When an Os dopant on a Zr site (Os_Zr) in monoclinic zirconia in P2_1/c (charge 0, spin 1, about C1 symmetry, nucleus: O with 1 Os at 2.04 Å and 2 Zr at 2.11 to 2.18 Å, 2.04 Å from the atom with the most spin) is calculated with DD-PBE0 on HSE06 geometries, the ¹⁷O isotropic hyperfine coupling constant is -0.99 MHz, the anisotropic part b of the ¹⁷O hyperfine interaction (A∥ = a_iso + 2b) is -4.79 MHz, the ¹⁷O CQ is -4.66 MHz and the Voronoi atomic spin population ρ is 0.060 electrons.

We ran HSE06 on a Ga dopant on an Al site paired with a Zn dopant on an Al site (Ga_Al–Zn_Al) in alpha-alumina in R-3c (charge 0, spin 1/2, about C1 symmetry, nucleus: O with 3 Al at 1.84 to 1.92 Å and 1 Zn at 2.16 Å, 2.66 Å from the atom with the most spin) (remark: HSE06, which gave the structure, may spread the hole too far) and found that its ¹⁷O isotropic hyperfine coupling constant is -4.84 MHz, its anisotropic part b of the ¹⁷O hyperfine interaction (A∥ = a_iso + 2b) is -6.65 MHz, its ¹⁷O CQ is 2.94 MHz, its asymmetry parameter η is 0.22, its Voronoi atomic spin population ρ is 0.036 electrons and its l = 0 projected spin population in the atom's PAW sphere is 0.001 electrons.